[PBE] orthorhombic Fe7Pd (space group Cmmm, orthorhombic), +2% strain applied along the [100] axis: maximum distance from Pd to its first-shell neighbors = 3.001 Å, mean lateral strain ε_lat = -0.774 %
[PBE] ordered Zr0.5Ti0.5SSe, freestanding sheet, ε_xx = +2%, other strain components zero, x ∥ shortest lattice vector (remark: doubtful): ionisation energy = 5.55 eV